[PBE+U] VCo3Li2O8 (R-3m): largest atomic spin magnetic moment = 0.000 μ_B
[SevenNet-0 (machine-learned potential)] Ru3LaSi2 (P6/mmm), started as P63/mcm: energy relative to the P6/mmm phase = -0.01 meV atom⁻¹